Computed values

## α-cristobalite SiO$_{2}$(101) with a single-silanol density of 4.9 nm⁻², band of the Si-O stretch of O bonded to Hf and Si (mixed with the O-C stretch of CH2 bonded to C and O; one mode per cell) at the reacting site after the step O-H* + Hf(OEt)4 → O-Hf(OEt)3* + EtOH, 1.6 nm² cell
rev-vdW-DF2 results
remark: the product may have lower forms
mean length of the stretching bonds: 1.605 Å